At the HISS level, defect complex of an oxygen vacancy and an added chlorine atom near the a-SiO2/a-InGaZnO4 heterointerface (0.3 Å from interface 1 on the amorphous SiO2 side) (remark: one site in one model; a nearby site is lower; a lower state of another sort isn't counted; not checked against measurements) shows a Cl binding energy with EF at the valence band edge of a-InGaZnO4 (free-atom reference, positive = bound) of -0.09 eV and an E_bind of Cl (isolated-atom reference, positive = stable against loss of the atom), EF at mid-gap of amorphous InGaZnO4 of 1.69 eV.